DFT results

Q³ α-cristobalite SiO2(101) surface (4.9 SiOH nm⁻²), band of the C-C stretch of CH bonded to two C (mixed with the bend of CH bonded to two C; the 2nd highest in wavenumber of 4 such; one mode per cell) at the reacting site after the step O-H* + SiPh(OMe)3 → O-SiPh(OMe)2* + MeOH, 1.6 nm² cell by r²SCAN+rVV10 (remark: not checked against measurements; the product may have lower forms) → IR band intensity per simulation cell (electric field along the surface normal) 0.4 km/mol